Computed values

freestanding Hf0.5Zr0.5O2 membrane with (001) faces and 6 cation layers, derived from the polar oIII polymorph (Pca2_1), polar c axis, alternating Hf and Zr planes, 1×2 supercell, 3 F⁻ adsorbed on the positive surface and 3 O replaced by F on the negative surface per 53 Å² cell by r²SCAN+rVV10 (remark: not checked against measurements) → total energy of the corresponding bulk phase relative to the bulk m-phase (P21/c) 39.3 meV per cation
a free-standing (111) film of 5 cation layers cut from polar orthorhombic (Pca21) ZrO2, polar axis c, with 1 NH3 taken up on each face per 46 Å² cell by PBEsol on r²SCAN+rVV10 geometries (remark: not checked against measurements) → total energy of the corresponding bulk phase relative to the bulk m-phase (P21/c) 52.3 meV per cation
a free-standing (111) film of 3 cation layers cut from polar orthorhombic (Pca21) HfO2, polar axis c, with 4 × (O replaced by 2 F) on each face per 45 Å² cell, faces named by its polarization as cut by r²SCAN on r²SCAN+rVV10 geometries (remark: not checked against measurements) → total energy of the corresponding bulk phase relative to the bulk m-phase (P21/c) 61.7 meV per cation